Simulation summary

HSE06 hybrid DFT run on GeNi2 (P-62m) finished: theoretical band gap = 0.00 eV
DFT (PBEsol) run on Cl3CsPb (I4/mcm) finished: theoretical band gap = 2.07 eV
PBE0 run on AsBGaN (P-6m2), at 1.5 GPa finished: theoretical band gap = 0.92 eV
DD-PBE0 run on ordered Cd0.25Hg0.75F2 (Pm) finished: theoretical band gap = 4.23 eV
DD-r²SCANH run on La2O3 (R-3c) finished: theoretical band gap = 5.99 eV; vs experimental value: La2O3 (hexagonal, P-3m1): band gap 5.8 eV
HSE06 hybrid DFT run on monoclinic Ag2CO3, at 7.5 GPa finished: theoretical band gap = 2.06 eV; vs experimental value: Ag2CO3 (monoclinic, P21/m) at ambient pressure: band gap 2.5 eV
HSE12 run on BaCaSn (P4/nmm) finished: theoretical band gap = 0.83 eV
HSE06 hybrid DFT run on CdHgSe2 (Pmn21) finished: theoretical band gap = 0.64 eV